formula; space group; system; functional; remark; result; lab value
scheelite-type zirconium orthogermanate; -; -1.5% biaxial strain in the (001) plane, other dimensions held; GLLB-SC; doubtful; harmonic mean of the directional hole effective masses 1.529 mₑ; -
In6WO12; R-3; -; mBJ; -; harmonic mean of the directional hole effective masses 2.551 mₑ; -
Ba2ZnSeO6; Fm-3m; -; HSE06; doubtful; harmonic mean of the directional hole effective masses 1.431 mₑ; -
15R-carborundum; -; +2.25% shear strain between [11-20] and [1-100]; r2SCAN; -; "harmonic mean of the directional hole effective masses 0.661 mₑ; E_strained − E_unstrained 3.410 meV/atom; shear stress 4.703 GPa"; unstrained SiC (α, hexagonal, P63mc): hole mass = 1 m_e
ScGeBiTe4; -; two-dimensional structure, +1.5% biaxial strain in its plane; PBEsol; -; "harmonic mean of the directional hole effective masses 0.516 mₑ; E_strained − E_unstrained 2.905 meV/atom; average in-plane stress (tensile positive) 1.481 N/m"; -
Rb2Ge2Se5; P21/c; on the lattice of K2Ge2Se5; PBEsol; doubtful; harmonic mean of the directional hole effective masses 4.227 mₑ; -
ordered K0.4Na0.6Br; C2/m; -; PBEsol; doubtful; harmonic mean of the directional hole effective masses 1.250 mₑ; -
Sr4CdS5; I4/mmm; -; PBEsol; -; "harmonic mean of the directional hole effective masses 0.628 mₑ; Voigt–Reuss–Hill shear modulus 32.94 GPa; VRH Young's modulus 82.48 GPa; elastic stiffness c11 96.50 GPa; elastic stiffness c12 44.48 GPa"; -
InBiSe2; R3m; -; TASK; -; harmonic mean of the directional hole effective masses 0.213 mₑ; -
AlGa4NP4; R3m; -; r2SCAN; -; harmonic mean of the directional hole effective masses 0.269 mₑ; -
BiO2 (dibismuth tetroxide); C2/c; +3% biaxial strain in the (001) plane; r2SCAN; doubtful; "harmonic mean of the directional hole effective masses 1.992 mₑ; E_strained − E_unstrained 12.24 meV/atom"; -
K2AuCuTe2; C2/m; -; r2SCAN; -; harmonic mean of the directional hole effective masses 0.364 mₑ; -
Ba2VO3H; Immm; -; r2SCAN+rVV10; doubtful; harmonic mean of the directional hole effective masses 5.298 mₑ; -
LiTiIrSi; F-43m; -; TPSS; -; harmonic mean of the directional hole effective masses 0.833 mₑ; -
TeAsI; P21/m; -; PBEsol+D3(BJ); -; harmonic mean of the directional hole effective masses 0.705 mₑ; -
C8H22N2O20; P-1; -; HSE06+D3(BJ); doubtful; harmonic mean of the directional hole effective masses 4.793 mₑ; -
Pb4ZnS3Se2; I4mm; on the lattice of Pb4CdS3Se2; PBEsol; doubtful: the gap is so narrow that the bands may be inverted; harmonic mean of the directional hole effective masses 0.763 mₑ; -
AgBC4N4 (silver tetracyanoborate); P-43m; at 1.5 GPa; r2SCAN; doubtful; harmonic mean of the directional hole effective masses 4.067 mₑ; -
SrGe2Te3; P-3m1; -; r2SCAN+rVV10; -; harmonic mean of the directional hole effective masses 0.352 mₑ; -
NaSrPbNbO6; F-43m; -; r2SCAN; doubtful; harmonic mean of the directional hole effective masses 1.483 mₑ; -
ScAg2AsS4; P2/m; -; r2SCAN; -; "harmonic mean of the directional hole effective masses 0.210 mₑ; median energy of optical transitions 3.077 eV"; -
alpha-diarsenic tritelluride; C2/m; +3% uniaxial strain along [001]; PBEsol+D3; doubtful; harmonic mean of the directional hole effective masses 0.459 mₑ; unstrained As2Te3 (C2/m): hole mass = 0.5 m_e
Br3F; Cmc21; at 2 GPa; optPBE-vdW; -; harmonic mean of the directional hole effective masses 1.810 mₑ; -
SrMg2As2O8; P-3; -; PBEsol; doubtful; harmonic mean of the directional hole effective masses 7.787 mₑ; -